First-principles data

Within HISS, aluminum at the hafnium position (Al_Hf) in monoclinic hafnium dioxide (μ_tot(q = +1) = 2 μB, μ_tot(q = 0) = 1 μB) (remark: the same atoms are lower as another defect) is found to have a mass-weighted structural difference ΔQ = (Σ m_i ΔR_i²)^½ between charge states +1 and 0 of 3.17 amu^½ Å and a largest atomic displacement between the +1 and 0 charge states of 0.13 angstrom.